First-principles data

molybdenum thermal ALD on Mo(110), metal precursor Mo(C6H6)(CO)3, co-reactant 1,3-C6H8 (1,3-cyclohexadiene), doses: 10 Pa for 2 s then 100 Pa for 10 s, with 5 s purges, chd: 1,3-cyclohexadiene
functional: a mean-field microkinetic model on RPBE//rev-vdW-DF2 (worse than guessing on published processes)
remark: this model missed its lab check; the model has no sink for the precursor's carbon, so any that stays limits growth; unlimited, CVD-like growth from an endless supply of gas, with solid C favoured
net per-cycle Mo growth at 100 °C: 0.41 atoms/nm²

MoBr4/SiCl4/H2 thermal ALD of Mo3Si (dosed in that order) on Si-terminated Mo3Si(110), doses: 10 Pa for 2 s then 100 Pa for 10 s then 100 Pa for 10 s, with 5 s purges
functional: a mean-field microkinetic model on RPBE//rev-vdW-DF2 (worse than guessing on published processes)
remark: this model missed its lab check; growth from the precursor alone may be false; etching; that may be false, as this functional puts deposition too far uphill; etching may be this functional's error
net per-cycle Mo growth at 400 °C: -0.63 atoms/nm²
net per-cycle Si growth at 400 °C: -0.21 atoms/nm²

thermal ALD of MoSi2 on Si-terminated tetragonal MoSi2(112) using Mo(C6H6)2, SiCl4 and H2 in sequence, doses: 10 Pa for 2 s then 100 Pa for 10 s then 100 Pa for 10 s, with 5 s purges
functional: a mean-field microkinetic model on r2SCAN+rVV10//rev-vdW-DF2 (worse than guessing on published processes)
remark: this model missed its lab check; the model has no sink for the precursor's carbon, so any that stays limits growth; no growth of MoSi2; that may be false, as this functional puts deposition too far uphill; the lack of growth may be false, as a ligand can't leave in the model
net per-cycle Mo growth at 100 °C: 0.00 atoms/nm²
net per-cycle Si growth at 100 °C: 0.00 atoms/nm²